crystal, space group, system, theory, result
NdMgPt(11-20) surface, #189, "terminated by 2 Mg over 3 Pt and, on the other side, terminated by Mg over 2 Nd", r2SCAN meta-GGA, mean surface energy 1.01 J/m²; mean tensile surface stress averaged over directions 1.1 N/m
Pd0.5Ni0.5Ge, #62, random-alloy phase, r2SCAN meta-GGA, mixing energy 27.8 meV/atom; interaction parameter 0.222 eV per shared site; density 8.72 g/cm³; volume above Vegard's law 0.7 %
Mg3Si6P8, P4332, "Ge on P's site, site 8c at 0.35 0.35 0.35, in the growth that favours it most", r2SCAN with HSE06 band edges, formation energy with Fermi level in mid gap 0.91 eV
Cu2InGaTe4(101) surface, #121, "terminated by In over Te, from the bulk band edges", r2SCAN+rVV10, electron affinity 4.43 eV